* Sr2ZnS3 [Pnma], Fe on Zn's site: r2SCAN with HSE06 band edges (+/0) thermodynamic transition level above the valence band edge 1.46 eV, donor ionization energy (+/0) 1.92 eV, acceptor ionization energy (0/-) 2.77 eV, (0/-) thermodynamic transition level below the conduction band edge 0.60 eV
* MgZnSe2 [I-42d], interstitial Mg: r2SCAN+rVV10 with HSE06 band edges (2+/0) thermodynamic transition level above the valence band edge 2.48 eV, (2+/0) thermodynamic transition level below the conduction band edge 0.58 eV
* Sr₂MgTeO₆ [C2/m, #12], lithium replacing strontium (Li_Sr): DD-RSH-CAM acceptor ionization energy (0/-) 1.91 eV, (0/-) thermodynamic transition level below the conduction band edge 4.48 eV
* Ca5Sn2As6 [Pbam], interstitial H: DD-RSH-CAM (remark: further charges may be stable) (+/-) thermodynamic transition level above the valence band edge 0.82 eV, (+/-) thermodynamic transition level below the conduction band edge 0.02 eV